Calculated properties

Ca3Cu2Ga9 in Immm | SevenNet-l3i5 (machine-learned potential) | incompressibility: 52 GPa
YIrPtSi2 in P4/nmm | GGA-PBEsol | elastic modulus C33: 268.7 GPa | elastic modulus C44: 80.41 GPa | polycrystalline Poisson's ratio ν (Hill average): 0.312 | isotropic aggregate V_P: 5.227 km s⁻¹ | polycrystalline transverse sound velocity: 2.733 km s⁻¹ | θ_D from the mean sound velocity: 357.2 K
In3Te4 in R-3m, Au substitutional on In (site 2 of 2), 1 in 12 | rev-vdW-DF2 (remark: doubtful: it includes the strain energy of another functional's geometry) | substitutional energy: 1.07 eV
Hf4In2BN in P-3m1, Pb substitutional on In, 1 in 8 | SCAN+rVV10 (remark: doubtful: it includes the strain energy of another functional's geometry) | substitutional energy: 0.09 eV